{"formula": "monoclinic In3Lu6PN2", "sg": "C2/m", "xc": "DFT-r2SCAN", "⟨d⟩ from the Lu site to its 3 NNs [angstrom]": 2.456}
{"formula": "LuIn2Te2S2", "sg": "Cm", "xc": "DFT-r2SCAN", "⟨d⟩ from the Lu site to its 3 NNs [angstrom]": 2.672}